First-principles data

## monoclinic HfO$_{2}$, calcium–vacancy complex (Ca$_\text{Hf}$–V$_\text{O}$), charge +1, spin 1/2, on the O site with 3 Hf at a mean 2.08 Å, about C1 symmetry, nucleus: Hf with 7 O at 2.02 to 2.24 Å, 2.12 Å from the atom with the most spin
DD-PBE0 on HSE06 geometries results
remark: this charge is never the stable one
net unpaired spin inside the atomic Voronoi polyhedron: -0.011 electrons